CaCu5-type Ni5Yb
functional: r2SCAN
Fermi-level DOS including spin-orbit effects: 1.94 per eV per atom

orthorhombic IrSr3Ba in Pmn21, orthorhombic
functional: r2SCAN+rVV10
Fermi-level DOS including spin-orbit effects: 0.65 per eV per atom